DFT results

glassy InGaZnO₄, O atom (bonded to 1 Ga and 3 Zn at 1.87 to 2.15 Å), quenched structure 2, no defects by r2SCAN with semicore states (remark: such values missed their lab check; a learned potential made the glass) -> ¹⁷O quadrupole coupling constant (C_Q) 2.58 MHz
amorphous In-Ga oxide (In:Ga = 3:1), O atom (bonded to 4 In at 2.15 to 2.38 Å), defect-free, quenched sample 1 by r2SCAN with semicore states (remark: such values missed their lab check; a learned potential made the glass) -> ¹⁷O quadrupole coupling constant (C_Q) 1.79 MHz